Computed values

Compound & Symmetry & Case & Theory & Remark & Seebeck coefficient at 600 K and a carrier concentration of 1e+18 cm⁻³ [μV K⁻¹] & Seebeck coefficient at 600 K and a carrier concentration of 1e+19 cm⁻³ [μV K⁻¹] & Seebeck coefficient at 600 K and a carrier concentration of 1e+20 cm⁻³ [μV K⁻¹] & Seebeck coefficient at 600 K and a carrier concentration of 1e+21 cm⁻³ [μV K⁻¹] \\
\hline
Y$_2$VO$_4$(PO$_4$) & I-4m2 & holes & r²SCAN with spin–orbit coupling & - & 812 & 613 & 416 & 226 \\
Ta3Ru5B2 & P4/mbm & electrons & HSE06 with spin–orbit coupling & - & -9 & -9 & -9 & -3 \\
HfSeS & P3m1 & holes & HSE06 with spin–orbit coupling & - & 535 & 341 & 174 & 69 \\
CsCd(NO$_2$)$_3$ & R3 & CB electrons & r²SCAN with spin–orbit coupling & The electrons are so heavy that they may hop rather than move in bands, which the calculation assumes & -890 & -691 & -493 & -293 \\